DFT results

* W3Mo3Co7 (R3m): LAK net spin moment 0.99 μB per atom
* HfTiNb2O8 (C222, #21): DFT-PBEsol net spin moment 0.09 μB per atom
* TiMn2Ir5B2 (P4/mbm, #127): DFT-PBE net spin moment 0.00 μB per atom
* TiWCo4 (Pmma, #51): DFT-r2SCAN net spin moment 1.04 μB per atom
* MgCr2S4 (Fd-3m, #227), at 5 GPa: DFT-PBE net spin moment 0.86 μB per atom
* BaFe2SnO6 (P4/mmm, #123): DFT-r2SCAN net spin moment 0.78 μB per atom
* Ba5Ni4CO13 (Pm, #6): PBE+U net spin moment 0.17 μB per atom
* hexagonal NiS, on the lattice of NiAs: DFT-PBE net spin moment 0.00 μB per atom
* Mg2Cr2Nb2O9 (C2, #5): PBE+U net spin moment 0.53 μB per atom
* CaCoO2 (P4/mmm): PBE+U net spin moment 0.63 μB per atom
* ErGa2 (P6/mmm, #191): DFT-r2SCAN (remark: doubtful: it relaxed to a cell whose proportions differ from the given one's by over 8%) net spin moment 0.89 μB per atom
* FeCoB2 (Pmc2_1, #26): DFT-PBE net spin moment 0.28 μB per atom
* Fe2Co3Ga (P4/mmm, #123), -3% biaxial strain in the (100) plane: DFT-PBEsol net spin moment 1.57 μB per atom
* WTiS3Te (P3m1, #156): DFT (LDA) net spin moment 0.00 μB per atom
* Mg4VN4 (P-43m, #215), +2.4% biaxial strain in the (110) plane: optB88-vdW net spin moment 0.11 μB per atom
* MoFeNi2 (Pmmm, #47), +3% biaxial strain in the (001) plane: DFT-PBEsol net spin moment 0.00 μB per atom
* Co5Ag2Cu (P3m1, #156), -0.75% biaxial strain in the (0001) plane: DFT-PBEsol net spin moment 1.00 μB per atom
* CoNiB (Fmmm, #69): revTPSS net spin moment 0.24 μB per atom
* La2RuAlO6 (Fm-3m, #225): DFT-PBEsol net spin moment 0.09 μB per atom
* KAgMnO2 (Ama2): DFT-r2SCAN net spin moment 0.00 μB per atom
* CoCuAl (Imma, #74), at 12 GPa: WC net spin moment 0.26 μB per atom
* PrAu2Cd (Fm-3m, #225): DFT-r2SCAN (remark: not the ground state; doubtful: the cells may be in different spin or electronic states, so their differences needn't come from the stated change) net spin moment 0.62 μB per atom
* CoAg2Cu (Pmm2, #25): WC net spin moment 0.40 μB per atom
* HfMn6Ge4Si2 (P6/mmm, #191): DFT-PBE net spin moment 0.00 μB per atom
* Fe2Co2Pd (I4mm, #107): DFT (LDA) net spin moment 1.75 μB per atom
* ZrCrN2 (P4/mmm), +0.75% biaxial strain in the (001) plane: DFT (LDA) net spin moment 0.72 μB per atom
* Mn3AuZn2 (Cmmm, #65): DFT-PBE net spin moment 1.65 μB per atom
* Mn6SiSnC2 (P4/mmm, #123), +2.4% biaxial strain in the (001) plane: DFT-PBEsol net spin moment 0.59 μB per atom
* Co2PdFe (P2_1/m, #11), -2.25% biaxial strain in the (001) plane, other dimensions held: DFT-PBEsol net spin moment 1.54 μB per atom
* Mn2PdCdSb2 (Pm, #6): DFT-PBE (remark: doubtful: the cells may differ in a second way, such as a distortion that only some of them made, so their differences needn't come from the stated change) net spin moment 0.03 μB per atom
* Fe2RhAl (P4/mmm, #123): revPBE net spin moment 1.12 μB per atom
* CoNiSi2 (P4/mmm), on the lattice of CoPtSi2: DFT-PBEsol net spin moment 0.10 μB per atom